{"compound": "low-density amorphous structure of InGaZnO4 at 4.75 grams per cubic centimetre", "system": "In atom (bonded to 6 O; 2.61 Å from the defect) at interstitial H (charge -1; as a hydroxyl; nearest metals In at 2.6 Å, Zn at 2.7 Å, In at 2.7 Å, Ga at 3.0 Å and Ga at 3.1 Å)", "method": "r2SCAN", "remark": "such values missed their lab check, which had only other elements; a learned potential made the glass; metals trap two of the electrons, and in HSE06 such forms are almost never as stable as charge +1", "indium-115 quadrupolar coupling C_Q [MHz]": 275, "η_Q": 0.71}